When ordered Sc0.2In0.6Ga0.2N [R3m] is calculated with DFT (LDA), the hole effective mass mh* harmonically averaged over directions is 0.511 mₑ.

We ran HSE06+D3(BJ) on VMoSe4 [P-6m2] and found that its ΔEf is -0.80 eV per atom.